{"formula": "YAg6Si2", "sg": "P4/mmm, No. 123", "xc": "r²SCAN", "lowest antisite pair formation energy [eV]": 1.06}
{"formula": "ScHf4N4", "sg": "I4/m, No. 87", "xc": "r²SCAN", "elongation of the equilibrium morphology": 1, "equilibrium crystal shape (ECS) flatness": 1.01, "percentage area of the main crystallographic form in the equilibrium habit [%]": 59.1, "weighted surface energy of the Wulff shape [J/m2]": 1.70, "5 nm particle formation energy [eV atom⁻¹]": -1.556, "sphericity (Wulff construction)": 0.83}
{"formula": "Sc7As2Te2", "sg": "Imm2, No. 44", "xc": "r²SCAN", "density [g cm⁻³]": 4.92, "formation energy ΔE_cp relative to the most competing phases [meV per atom]": 59, "cohesive energy [eV atom⁻¹]": 4.56, "density of states at the Fermi level [per eV per atom]": 0.49}
{"formula": "Mn", "sg": "Im-3m", "case": "no spin", "xc": "r²SCAN", "density [g cm⁻³]": 8.69, "cohesive energy [eV atom⁻¹]": 2.65, "density of states at the Fermi level [per eV per atom]": 1.832, "experiment": "Mn (I-43m): cohesive energy = 2.91 eV per atom (atomisation enthalpy); Mn (bcc): density = 7.43 g/cm³ (293 K)"}
{"formula": "RuW23N48", "sg": "C222, No. 21", "xc": "r²SCAN", "maximum local magnetic moment [Bohr magnetons]": 0.50, "saturation magnetization [T]": 0.00, "min(E_non-FM) − E_FM [meV per magnetic atom]": -27}
{"formula": "schmitterite (UTeO5)", "sg": "Pbcm, No. 57", "xc": "HSE06+D3", "calculated direct band gap [eV]": 4.00, "calculated energy gap including spin-orbit interaction [eV]": 3.73, "density [g cm⁻³]": 7.11, "formation energy ΔE_cp relative to the most competing phases [meV per atom]": -54, "experiment": "density = 6.916 g/cm³ (schmitterite, X-ray density from cell)"}
{"formula": "LaCu7O12", "sg": "Im-3, No. 204", "xc": "HSE", "net magnetization [μ_B/atom]": 0.00}
{"formula": "HoTaO4", "sg": "P2/c", "xc": "HSE", "remark": "4f levels left out", "calculated energy gap [eV]": 5.76}
{"formula": "ErHg2Sn", "sg": "P4/mmm, No. 123", "xc": "r2SCAN+rVV10", "density [g cm⁻³]": 12.37, "formation energy ΔE_cp relative to the most competing phases [meV per atom]": -6, "density of states at the Fermi level [per eV per atom]": 0.34}
{"formula": "CuSn2As3(010) surface", "sg": "Cc, No. 9", "xc": "r2SCAN+rVV10", "surface energy per unit area [J/m2]": 0.78}
{"formula": "Sr4Ca11ZnO16(001) surface", "sg": "I4/mmm, No. 139", "xc": "r²SCAN", "surface energy per unit area [J/m2]": 0.62}
{"formula": "α-Dy2S3", "xc": "a search for surface states (r2SCAN+rVV10)", "remark": "may differ on a face or cut of like energy; 4f levels left out", "semilocal-DFT surface bandgap [eV]": 0.82}
{"formula": "CoSn(PO4)2", "sg": "P2_1/m, No. 11", "xc": "r2SCAN+U", "formation enthalpy [eV atom⁻¹]": -2.17}
{"formula": "Mn5Ge", "sg": "Cmmm", "case": "(010) surface", "xc": "r²SCAN", "remark": "on the Mn side of (010), next to Mn", "DFT-r2SCAN energy of side-by-side H2O dissociation products [eV]": -2.00}
{"formula": "Mg4PdGa3", "sg": "Pmm2, No. 25", "xc": "r²SCAN", "modulus of elasticity in shear [GPa]": 26, "Young's modulus of elasticity [GPa]": 68}
{"formula": "Ag2MgGeO4(100) surface", "sg": "I-4, No. 82", "xc": "r²SCAN", "surface energy per unit area [J/m2]": 1.00}
{"formula": "Ag3SbS4", "sg": "Pmn2_1, No. 31", "case": "zirconium dopant on an antimony site (ZrSb)", "xc": "a hydrogen-like model (on r2SCAN's band mass)", "remark": "a hydrogen-like estimate", "E_A − E_V [eV]": 0.09, "ionization energy of the deepest defect level, measured from the nearer band edge [eV]": 0.09}
{"formula": "PbMg40Zn7N32", "sg": "Imm2", "xc": "r2SCANh", "calculated energy gap [eV]": 1.11}
{"formula": "Au2CdBi(10-10) surface", "sg": "P-6m2, No. 187", "xc": "BEEF-vdW, on RPBE's structures", "BEEF-vdW hydrogen adsorption energy E_ads [eV]": 0.49, "ΔE_CO* (BEEF-vdW) [eV]": -0.09, "BEEF-vdW adsorption energy of H relative to that of CO [eV]": 0.58}
{"formula": "Y3Zn4Si4", "sg": "Immm", "case": "(013) surface", "xc": "r²SCAN", "surface energy per unit area [J/m2]": 0.94}
{"formula": "Ca3Pd2Zn9", "sg": "Immm", "xc": "r²SCAN", "V/N [Å^3/atom]": 18.0}
{"formula": "Y2AgZn16(11-20) surface", "sg": "R3m, No. 160", "xc": "r²SCAN", "surface energy per unit area [J/m2]": 1.25}
{"formula": "FeBe16Sn7Ge8As32", "sg": "P-4, No. 81", "xc": "r²SCAN", "maximum local magnetic moment [Bohr magnetons]": 3.39, "saturation magnetization [T]": 0.04, "magnitude of the spin polarisation of the Fermi-level density of states [%]": 86, "min(E_non-FM) − E_FM [meV per magnetic atom]": 8}
{"formula": "CBrF3", "sg": "P2_1/c, No. 14", "xc": "DD-RSH-CAM with spin-orbit coupling", "calculated energy gap [eV]": 9.53}
{"formula": "La3SnO6", "sg": "R-3, No. 148", "case": "native oxygen interstitial (O_i)", "xc": "r2SCAN, against HSE06's band edges", "E_A − E_V [eV]": 1.41, "ionization energy of the deepest defect level, measured from the nearer band edge [eV]": 1.41}
{"formula": "6H-perovskite Ba3ZnSb2O9", "xc": "HSE06 with spin-orbit coupling where it matters, over all directions", "m_e* [m_e]": 0.33}
{"formula": "Y13Co2", "sg": "C2/m, No. 12", "xc": "r²SCAN", "density [g cm⁻³]": 4.66, "formation energy ΔE_cp relative to the most competing phases [meV per atom]": 49, "cohesive energy [eV atom⁻¹]": 4.18, "density of states at the Fermi level [per eV per atom]": 0.91}
{"formula": "PbThN", "sg": "P4/nmm, No. 129", "xc": "HSE", "calculated energy gap [eV]": 0.00}
{"formula": "Na3InO3", "sg": "P-1", "xc": "r²SCAN", "V/N [Å^3/atom]": 15.2}
{"formula": "NaInTe2", "sg": "Ibam, No. 72", "xc": "r²SCAN", "formation enthalpy [eV atom⁻¹]": -0.75}
{"formula": "SrTeO4", "sg": "Pbcn", "case": "(010) surface", "xc": "r²SCAN", "E_vac − E_VBM [eV]": 5.68}
{"formula": "KNd2CuS4(011) surface", "sg": "Cmcm, No. 63", "xc": "r²SCAN", "surface energy per unit area [J/m2]": 0.63}